DFT results

GGA-PBEsol predicts that trigonal Ca3Au2Zn2Sb4 (space group P-3m1) has a density of states N(E) averaged over approximately EF ± 0.4 eV of 0.127 states/eV per atom.